Calculated properties

According to PBE+D3(BJ), monoclinic W2MoS5Se (#8) (-2% uniaxial deformation along [010]) has an a-axis lattice constant of 12.39 angstrom, a unit cell dimension b of 3.115 angstrom, a cell length c of 9.558 angstrom, a density ρ of 7.388 g cm⁻³, a mean nearest-neighbor separation of 2.409 angstrom and a min. W–1NN distance of 2.392 angstrom.
According to r2SCAN, orthorhombic ZrGeO4 (#31) (under biaxial strain of -1.5% in the (100) plane) has an a-axis lattice constant of 3.132 angstrom, a unit cell dimension b of 9.193 angstrom, a cell length c of 4.544 angstrom, a density ρ of 5.784 g cm⁻³, a mean nearest-neighbor separation of 1.925 angstrom and a min. Zr–1NN distance of 2.042 angstrom.
At the PBE level, a 2D form of SnPtSe4 shows an a-axis lattice constant of 3.815 angstrom, a unit cell dimension b of 6.588 angstrom, a mean nearest-neighbor separation of 2.571 angstrom, a distance between the outermost atomic planes of 3.018 angstrom, a min. Pt–1NN distance of 2.540 angstrom and a longest center-to-vertex distance in the Pt coordination polyhedron of 2.542 angstrom.
According to PBE+U, tetragonal K3MnF5 (#127) has an a-axis lattice constant of 7.143 angstrom and a cell length c of 6.584 angstrom.
At the PBEsol level, orthorhombic ordered Ba0.5Ca0.5TiO3 (#44) (under biaxial strain of -1% in the (100) plane) shows an a-axis lattice constant of 5.550 angstrom, a unit cell dimension b of 7.724 angstrom, a cell length c of 5.592 angstrom, a density ρ of 5.114 g cm⁻³, a mean nearest-neighbor separation of 2.040 angstrom and a min. O–1NN distance of 1.904 angstrom.
According to PBE, hexagonal ScAgO3 (#185) has an a-axis lattice constant of 6.196 angstrom, a cell length c of 11.37 angstrom, a density ρ of 5.291 g cm⁻³, a mean nearest-neighbor separation of 2.061 angstrom, a min. Sc–1NN distance of 2.094 angstrom and a longest center-to-vertex distance in the Sc coordination polyhedron of 2.400 angstrom.
According to PBE+U, orthorhombic La4CuFeO8 (#65) has an a-axis lattice constant of 5.526 angstrom, a unit cell dimension b of 12.80 angstrom and a cell length c of 5.556 angstrom.
At the PBEsol level, a 2D form of ordered Hf0.5Zr0.5SnSe4 (uniaxial strain εxx = +1.2%, x ∥ shortest lattice vector) shows an a-axis lattice constant of 7.566 angstrom, a unit cell dimension b of 13.22 angstrom, a mean nearest-neighbor separation of 2.681 angstrom, a distance between the outermost atomic planes of 3.161 angstrom, a min. Hf–1NN distance of 2.663 angstrom and a longest center-to-vertex distance in the Hf coordination polyhedron of 2.691 angstrom.